DFT results

We ran r2SCAN+U on Fe17O18 (P-1) and found that its electrons per atom (filled shells, Fe 3d) is 6.1, its band centre from the valence band top (filled shells, Fe 3d) is -3.84 eV, its electrons per atom (filled shells, O 2p) is 5.3 and its band centre from the valence band top (filled shells, O 2p) is -4.27 eV.
We ran DFT (r2SCAN) on Sr<sub>3</sub>Tl<sub>2</sub>Pb (Cmmm, orthorhombic) and found that its electrons per atom (filled shells, Tl 6s) is 1.7, its band centre from the Fermi level (filled shells, Tl 6s) is -6.49 eV, its electrons per atom (filled shells, Tl 6p) is 2.5, its band centre from the Fermi level (filled shells, Tl 6p) is -1.22 eV, its electrons per atom (filled shells, Pb 6s) is 1.8 and its band centre from the Fermi level (filled shells, Pb 6s) is -8.42 eV.
When HfNiCu (Cmmm) is calculated with DFT (r2SCAN), the electrons per atom (filled shells, Hf 5d) is 3.3, the band centre from the Fermi level (filled shells, Hf 5d) is -2.72 eV, the electrons per atom (filled shells, Ni 3d) is 8.8, the band centre from the Fermi level (filled shells, Ni 3d) is -1.86 eV, the electrons per atom (filled shells, Cu 3d) is 9.6 and the band centre from the Fermi level (filled shells, Cu 3d) is -3.67 eV.
We ran DFT (r2SCAN) on Y<sub>7</sub>PdS<sub>5</sub> (Cmcm, orthorhombic) and found that its electrons per atom (filled shells, Y 4d) is 2.1, its electrons per atom (filled shells, Pd 4d) is 9.2, its band centre from the Fermi level (filled shells, Pd 4d) is -3.30 eV, its electrons per atom (filled shells, S 3p) is 4.6 and its band centre from the Fermi level (filled shells, S 3p) is -5.44 eV.